First-principles data

W2NbTaO8 [Cmm2]
functional: r2SCAN
average distance from Ta to its 6 nearest neighbors: 2.059 angstrom

SnSi11 [R3], neutral Si vacancy (site 6 of 7), 48-atom host supercell
functional: HSE03
remark: doubtful: the step to a band edge, which was taken from another method's bands, may not hold here
calculated largest gap near EF: 0.373 eV
calculated E_LUMO − E_HOMO: 0.373 eV